revTPSS gives Cs2LiAsBr6 (P4/mmm) (remark: doubtful: it includes the strain energy of another functional's geometry) a heat of formation of -1.29 eV/atom.

DFT-PBE predicts that Y3ReO8 (Cmcm) has a heat of formation of -2.83 eV/atom.

vdW-DF-cx predicts that TaWMo2As4 (Pmm2) (remark: doubtful: it includes the strain energy of another functional's geometry) has a heat of formation of -0.15 eV/atom.

rev-vdW-DF2 gives ordered PdSn0.5Si0.5 (Pmn21) a heat of formation of -0.40 eV/atom.

SevenNet-l3i5 (machine-learned potential) predicts that Pd3In2PCl (R3m) has a heat of formation of -0.49 eV/atom.

DFT-PBEsol predicts that Si3CO8 (C2) has a heat of formation of -2.37 eV/atom.

LAK gives Ba3TaZr2O9 (P4/mmm) (remark: doubtful: it includes the strain energy of another functional's geometry) a heat of formation of -3.47 eV/atom.

DFT-PBEsol predicts that SnSrTi2O6 (P4mm) has a heat of formation of -2.81 eV/atom.

DFT-PBEsol predicts that GeSi2O6 (C2) has a heat of formation of -2.45 eV/atom.

rev-vdW-DF2 gives Cd7S2Se5 (R3m) a heat of formation of -0.62 eV/atom.

AM05 gives LiO (P42/mmc) a heat of formation of -1.14 eV/atom. When Li2O2 (P63/mmc) is measured, the formation enthalpy is -634.3 kJ/mol, or -1.6435 eV/atom (298 K).

DFT-PBEsol gives YSc2InN4 (I4/mmm) a heat of formation of -1.40 eV/atom.